formula	system	functional	remark	ΔG_rxn at 25 °C [kJ/mol]
aqueous reaction [BF4]⁻ + H2O → HF + [BF3(OH)]⁻	in pure water, 1 M undissociated molecules, continuum solvation only	ωB97M-V/C-PCM//B3LYP-D4	ωB97M-V favors borates' fluorination far too much, to judge by measurements	50.6